Na2AcIrO6 in P21/c by r2SCAN → EFG V_zz (Na) 0.85 ×10²¹ V/m², electric field gradient asymmetry η at the sodium nucleus 0.94, unsigned quadrupole coupling constant (QCC) of Na 2.14 MHz, highest ν_NQR(Na) 1.22 MHz, EFG V_zz (Ac) -33.6 ×10²¹ V/m², electric field gradient asymmetry η at the actinium nucleus 0.68
Fr4AlSbCl12 in P4/mmm by r²SCAN+rVV10 → EFG V_zz (Fr) -9.23 ×10²¹ V/m², electric field gradient asymmetry η at the francium nucleus 0.40, EFG V_zz (Al) 0.14 ×10²¹ V/m², electric field gradient asymmetry η at the aluminum nucleus 0.00, unsigned quadrupole coupling constant (QCC) of Al 0.495 MHz, highest ν_NQR(Al) 0.148 MHz
Ca3MgMnO6 in R-3c by r²SCAN+U → EFG V_zz (O) 5.67 ×10²¹ V/m², electric field gradient asymmetry η at the oxygen nucleus 0.19, unsigned quadrupole coupling constant (QCC) of O 3.51 MHz, highest ν_NQR(O) 1.05 MHz
CaSnI4 in C2/m by r²SCAN+rVV10 → EFG V_zz (Ca) 0.13 ×10²¹ V/m², electric field gradient asymmetry η at the calcium nucleus 0.57, unsigned quadrupole coupling constant (QCC) of Ca 0.128 MHz, highest ν_NQR(Ca) 0.027 MHz, EFG V_zz (Sn) 0.58 ×10²¹ V/m², electric field gradient asymmetry η at the tin nucleus 0.49
CaPd3In5 in Cmcm by r2SCAN → EFG V_zz (Ca) -0.93 ×10²¹ V/m², electric field gradient asymmetry η at the calcium nucleus 0.41, unsigned quadrupole coupling constant (QCC) of Ca 0.914 MHz, highest ν_NQR(Ca) 0.192 MHz
K2TiSi6O15 in Cc by r2SCAN → EFG V_zz (Ti) -0.84 ×10²¹ V/m², electric field gradient asymmetry η at the titanium nucleus 0.51, unsigned quadrupole coupling constant (QCC) of Ti 5.04 MHz, highest ν_NQR(Ti) 1.05 MHz
Pt6BBi2 in C2/m by r2SCAN → EFG V_zz (B) -0.78 ×10²¹ V/m², electric field gradient asymmetry η at the boron nucleus 0.05, unsigned quadrupole coupling constant (QCC) of B 0.769 MHz, highest ν_NQR(B) 0.385 MHz, EFG V_zz (Bi) 10.1 ×10²¹ V/m², electric field gradient asymmetry η at the bismuth nucleus 0.68
BaPdScTe3 in P21/m by r²SCAN+rVV10 → EFG V_zz (Ba) 3.37 ×10²¹ V/m², electric field gradient asymmetry η at the barium nucleus 0.60, unsigned quadrupole coupling constant (QCC) of Ba 19.2 MHz, highest ν_NQR(Ba) 10.2 MHz, EFG V_zz (Pd) 7.66 ×10²¹ V/m², electric field gradient asymmetry η at the palladium nucleus 0.90